{"compound": "a-InGaZnO4 obtained at a quenching rate of 3 K ps⁻¹", "system": "Zn atom (neighbours O at 1.96, 1.96, 2.00, 2.14 and 2.34 Å; nearest metal Ga at 2.80 Å; 3.02 Å from the defect) at interstitial H (charge +1; as a hydroxyl; nearest metals Zn at 2.4 Å, In at 2.7 Å, Zn at 2.9 Å, Ga at 3.0 Å and Zn at 3.0 Å)", "method": "LAK on r²SCAN geometries", "remark": "such values missed their lab check; a learned potential made the glass; includes a lasting rearrangement of the glass; the sign means little, as η is near 1", "quadrupole coupling C_Q of ⁶⁷Zn [MHz]": -21.0, "field-gradient asymmetry η": 0.93}
{"compound": "reaction 2 MoOF4(g) + 3/4 Si2H6(g) → Mo(s) + MoO2F2(g) + 3/2 SiF4(g) + 9/4 H2(g)", "method": "optB88-vdW//rev-vdW-DF2", "remark": "this method missed its lab check, putting depositions too far uphill", "electronic reaction energy [eV]": -5.62, "reaction free energy with each gas at 1 bar (200 °C) [eV]": -6.62, "reaction free energy with each gas at 1 bar (300 °C) [eV]": -6.81, "reaction free energy with each gas at 1 bar (400 °C) [eV]": -7.01}
{"compound": "amorphous 2:3:1 indium-gallium-zinc oxide", "system": "Ga atom (neighbours O at 1.87, 1.89 and 1.91 Å; nearest metal Ga at 3.12 Å; 1.83 Å from the defect) with the most spin in its sphere at an O vacancy (charge +1; the missing O was bonded to 2 In and 2 Ga; nearest metals Ga at 1.8 Å, Ga at 2.1 Å, In at 2.2 Å, In at 2.5 Å and Zn at 3.3 Å)", "method": "LAK on r²SCAN geometries", "remark": "not checked against measurements; a learned potential made the glass; the isotropic part lacks core polarization; this form is never the stable one in HSE06", "isotropic ⁶⁹Ga hyperfine coupling [MHz]": 2401, "principal ⁶⁹Ga hyperfine value (smallest in size) [MHz]": 2338, "principal ⁶⁹Ga hyperfine value (middle in size) [MHz]": 2341, "principal ⁶⁹Ga hyperfine value (largest in size) [MHz]": 2524}
{"compound": "layered hexagonal GaN alloyed with Sc (25% of the cation sublattice), flat layers imposed", "system": "-1% biaxial strain relative to the wurtzite phase's (0001) plane, one Ga36Sc12N48 SQS cell", "method": "r²SCAN+rVV10", "remark": "not checked against measurements", "energy relative to the wurtzite film [meV per formula unit]": 444.5}